Simulation summary

With HSE06-D3(BJ)//r²SCAN+rVV10, we obtain for the reaction O-H* + RuCpEt(CO)2 → O-RuEt(CO)2* + CpH (RuCpEt(CO)2 = dicarbonyl(cyclopentadienyl)(ethyl)ruthenium) on non-crystalline SiO2 with 4.1 surface OH groups per square nanometer (1.45 nm² supercell) (remark: r2SCAN+rVV10 missed its lab check on barriers; one patch of a glass that a learned potential made; the adsorbed and transition states count from slightly different forms of the surface; the reference surface relaxed to a lower form; the slab has a lower form) an Ea from the adsorbed state of 1.64 eV.
Calculations on the reaction Si-H* + BuPO3H2 → Si-O2P(OH)Bu* + H2 (BuPO3H2 = butylphosphonic acid) on Si(100)-(2×1) with two H per dimer, one on each dimer atom (1.18 nm² supercell) with optB88-vdW//r²SCAN+rVV10 (remark: r2SCAN+rVV10 missed its lab check on barriers) yield an Ea from the adsorbed state of 0.88 eV and a ΔE‡ relative to the separated reactants of 0.04 eV.